Simulation summary

At the r²SCAN+rVV10 level, a P atom (bonded to 3 O and C) of intact adsorbed BuPO3H2 on Ru(0001)-p(2×2)-O (θ = 1/4, hcp sites) (areal coverage of 0.57 per square nanometer) shows a shortest bond length P-O of 1.51 Å, a longest bond length P-O of 1.57 Å, a bond length P-C of 1.79 Å and a height above the adsorbate-free surface's top heavy atom of 2.2 Å.